Within r²SCAN+rVV10, Pca2₁ ZrO2 with 6.25% Ti on the cation sites (coherently strained (001) film, -2% biaxial, disorder represented by one Zr30Ti2O64 quasirandom cell, single ferroelectric domain, 1-axis long, 3-axis parallel to the fluorite-referenced polarization) (remark: not checked against measurements) is found to have an elastic constant C11 of 436 GPa, an elastic constant C22 of 387 GPa, an elastic constant C33 of 400 GPa, an elastic constant C23 of 143 GPa, an elastic constant C13 of 130 GPa and an elastic constant C12 of 189 GPa. wurtzite Al0.75Sc0.25N alloyed with Mg at 4.17% of the metal sites and O at 4.17% of the non-metal sites (zero pressure, one Al34Sc12Mg2N46O2 SQS, single-domain state) was studied in r²SCAN+rVV10 (remark: not checked against measurements), where its elastic constant C11 equals 321 GPa, its elastic constant C12 equals 147 GPa, its elastic constant C13 equals 129 GPa, its elastic constant C33 equals 236 GPa and its elastic constant C44 equals 103 GPa. Within r²SCAN+rVV10, polar orthorhombic (Pca21) Hf0.5Zr0.5O2 with Ti on 6.25% of the cation sites ((001) film at +2% biaxial strain, one quasi-random Hf15Zr15Ti2O64 cell, single domain, axis 1 the long one and 3 along the polarization as counted from fluorite) (remark: not checked against measurements) is found to have an elastic constant C11 of 211 GPa, an elastic constant C22 of 363 GPa, an elastic constant C33 of 353 GPa, an elastic constant C23 of 108 GPa, an elastic constant C13 of 56 GPa and an elastic constant C12 of 58 GPa. Within r²SCAN+rVV10, wurtzite GaN alloyed with Lu at 41.7% of the cation sites (zero pressure, one Ga28Lu20N48 SQS, single-domain state) (remark: not checked against measurements) is found to have an elastic constant C11 of 244 GPa, an elastic constant C12 of 131 GPa, an elastic constant C13 of 124 GPa, an elastic constant C33 of 197 GPa and an elastic constant C44 of 67 GPa. Within PBEsol, polar orthorhombic (Pca21) ZrO2 with Y on 6.25% of the cation sites and Ta on 6.25% of the cation sites (coherently strained (001) film, 0% biaxial, disorder represented by one Zr28Y2Ta2O64 quasirandom cell, single ferroelectric domain, 1-axis long, 3-axis parallel to the fluorite-referenced polarization) (remark: not checked against measurements) is found to have an elastic constant C11 of 356 GPa, an elastic constant C22 of 370 GPa, an elastic constant C33 of 357 GPa, an elastic constant C23 of 125 GPa, an elastic constant C13 of 111 GPa and an elastic constant C12 of 142 GPa. Within r²SCAN, Ca and Hf co-doped wurtzite AlN (8.33% and 8.33% of cation sites, respectively) ((0001)-oriented film at +3% biaxial strain, single Al40Ca4Hf4N48 special quasirandom structure, monodomain) (remark: not checked against measurements) is found to have an elastic constant C11 of 290 GPa, an elastic constant C12 of 105 GPa, an elastic constant C13 of 109 GPa, an elastic constant C33 of 220 GPa and an elastic constant C44 of 115 GPa. polar orthorhombic (Pca21) ZrO2 with Bi on 12.5% of the cation sites and compensating vacancies on 3.12% of the O sites (stress-free, one quasi-random Zr28Bi4O62 cell, single domain, axis 1 the long one and 3 along the polarization as counted from fluorite) was studied in PBEsol (remark: not checked against measurements), where its elastic constant C11 equals 272 GPa, its elastic constant C22 equals 298 GPa, its elastic constant C33 equals 301 GPa, its elastic constant C23 equals 103 GPa, its elastic constant C13 equals 88 GPa and its elastic constant C12 equals 110 GPa. Within r²SCAN+rVV10, Sr-doped polar orthorhombic ZrO2 (Pca2₁) with Sr on 9.38% of cation sites and charge-compensating vacancies on 4.69% of O sites (zero external stress, one Zr29Sr3O61 SQS supercell, one domain, index 1 for the long axis and 3 for the polar axis, pointing along P relative to fluorite) (remark: not checked against measurements) is found to have an elastic constant C11 of 291 GPa, an elastic constant C22 of 332 GPa, an elastic constant C33 of 340 GPa, an elastic constant C23 of 122 GPa, an elastic constant C13 of 113 GPa and an elastic constant C12 of 127 GPa.